Simulation summary

tetragonal ordered BaZr₀.₅Hf₀.₅O₃ (P4/mmm) by DFT-LDA -> volume 14.1 Å³ per atom
GaAlN2 (R-3m), at 12 GPa by GW (G0W0 from PBE) -> calculated band gap 4.11 eV